First-principles data

[GGA-PBEsol] Ga2AsN in P-4m2: shear modulus (Hill average) = 49.30 GPa, Young's modulus (Hill average) = 127.9 GPa, elastic constant C11 = 160.4 GPa, elastic constant C12 = 76.00 GPa, elastic constant C13 = 81.30 GPa, elastic constant C33 = 146.4 GPa
[PET-OMAD-S (machine-learned potential)] ordered CdTe₀.₇₅Se₀.₂₅ in P-43m, #215: shear modulus (Hill average) = 13.16 GPa, Young's modulus (Hill average) = 35.84 GPa, highest zone-centre vibration of the computed cell = 164.4 cm⁻¹, energy of mixing from CdTe and CdSe in the F-43m structure = 10.44 meV/atom, Poisson's ratio (Hill average) = 0.361, longitudinal speed of sound in a polycrystal = 3.235 km/s